Simulation summary

zinc-blende GaAs, vacancy–silicon complex (VGa–SiGa), charge 0, spin 1, about C1 symmetry, nucleus: As with 1 Si at 2.36 Å and 2 Ga at 2.46 to 2.48 Å, 3.9 Å from the atom with the most spin | DD-PBE0 on HSE06 geometries (remark: the ground state is unsure; the sign means little, as η is near 1) | ⁷⁵As nuclear quadrupole coupling constant 68.3 MHz
wurtzite GaN in P6_3mc, hexagonal, magnesium–arsenic complex (MgGa–AsN), charge 0, spin 1/2, about C3v symmetry, nucleus: As with 3 Ga at 2.28 to 2.29 Å and 1 Mg at 2.52 Å, part of the defect and with the most spin | r2SCAN on HSE06 geometries | ⁷⁵As nuclear quadrupole coupling constant 193 MHz | spin density integrated over the atom's Voronoi cell 0.478 electrons